Calculated properties

1. monoclinic In2Ga2SSe3 in Cm, monoclinic: PBE+D3(BJ) me* 0.10 mₑ
2. rhombohedral CsSbF6 in R-3, rhombohedral, (11-20) surface plane, d_slab = 8.2 Å: HSE06@PBE ionisation energy 11.40 eV
3. tetragonal ThCr2Si2 in I4/mmm, tetragonal: DFT (PBEsol) unit-cell parameter a 4.025 Å, cell length c 10.36 Å; vs measured: a = 4.043, c = 10.577 Å (ThCr2Si2 type, X-ray diffraction)
4. monoclinic TaWMo2 in P2/m, monoclinic: DFT (PBEsol) D(E) averaged from about 0.4 eV below to about 0.4 eV above EF 0.458 states/eV per atom, Voigt–Reuss–Hill shear modulus 123.1 GPa, VRH-averaged elastic modulus E 321.4 GPa, Hill-averaged Poisson ratio 0.305
5. Ga6N5P in Cm, neutral Ga vacancy (site 2 of 6), 24-atom cell, from the pure elements: DFT (PBEsol) defect formation energy 6.10 eV
6. tetragonal WTeMo2O12 in I4mm, tetragonal: SevenNet-l3i5 (machine-learned potential) mean atomic volume 14.3 Å^3/atom
7. monoclinic Hf2SSe3 in Pm, monoclinic, freestanding sheet, 3 ML: DFT (LDA) (remark: doubtful) CBM depth below vacuum 5.43 eV
8. trigonal CdHgCa2S4 in P3m1, trigonal, chlorine atom occupying a sulfur lattice site (Cl_S) (next to 1 Ca and 3 Cd), substitution level 1/16: DFT (PBE) unit-cell parameter a 4.424 Å, cell length c 13.88 Å, average nearest-neighbor distance at the 4-coordinate dopant site 2.914 Å, ΔV/V (per-atom volumes) 1.907 %
9. rhombohedral InGaCdO4 in R3m, rhombohedral, neutral oxygen vacancy defect (Vac_O) (next to 3 Ga), calculated in a cell of 28 atoms: HSE06@PBE calculated widest gap in the density of states around EF 0.961 eV, calculated E_gap (HOMO-LUMO) 0.487 eV
10. Pb2SSe in R-3m, (11-20) surface, 8.5 Å film: PBE0@PBE CBM depth below vacuum 2.98 eV
11. rhombohedral WSiC2 in R3m, rhombohedral: PET-OMAD-S (machine-learned potential) mean atomic volume 11.5 Å^3/atom
12. VAg3 in Pm-3m, (111) surface, 9.5 Å film: DFT (PBE) mean distance to the closest neighbouring atom 2.859 Å, separation of the film's two opposite outermost atomic planes 7.175 Å, shortest interatomic contact 2.849 Å
13. tetragonal LaMg4Si3 in P4/mmm, tetragonal, bismuth atom occupying a silicon lattice site (Bi_Si) (8-fold site), substitution level 1/12: DFT (PBEsol) substitutional energy 0.42 eV
14. monoclinic Li2H2SeO5 in P21, monoclinic: MACE-MPA-0 (machine-learned potential) ΔHf -1.48 eV/atom; vs measured: formation enthalpy = -1420 kJ/mol (single crystal, 298.15 K, solution calorimetry)
15. orthorhombic MgZnO2 in Pmc21, orthorhombic, (010) surface plane, d_slab = 16.8 Å: PET-OMat-S+D3(BJ) (machine-learned potential) surface energy σ 1.55 J/m²
16. trigonal Sn3SeTe2 in P-3m1, trigonal, (11-20) surface plane, d_slab = 8.7 Å: PBE+rVV10L ionisation energy 4.47 eV
17. orthorhombic In5P3Sb2 in Imm2, orthorhombic, (100) surface plane, d_slab = 6.5 Å: PET-OMAD-S (machine-learned potential) surface energy σ 0.56 J/m²
18. monoclinic KCrF3: DFT (r2SCAN) net spin moment 0.80 μ_B/atom
19. Si8C5Ge3 in P-4, neutral Si vacancy (4-fold site), 32-atom cell: DFT (PBEsol) maximum host-atom displacement 0.538 Å
20. LaAgF4 in R-3m, (11-20) surface, 6.2 Å film: PBEsol+D3(BJ) ionisation energy 5.13 eV
21. Janus SnSSe in P3m1, sheet, 2 layers: DFT (LDA) (remark: doubtful) ionisation energy 6.10 eV
22. δ2-MoN, (10-10) surface plane, d_slab = 7.5 Å: DFT (PBE) D(E) averaged from about 0.4 eV below to about 0.4 eV above EF 0.832 states/eV per atom
23. rock-salt LaO in Fm-3m, F substituting for O, 1 in 16: AM05 (remark: doubtful: it includes the strain energy of another functional's geometry) substitutional energy 0.94 eV
24. hexagonal YSeH in P-6m2, hexagonal, (11-20) surface plane, d_slab = 7.6 Å: HSE06@PBE calculated minimum direct band gap 2.551 eV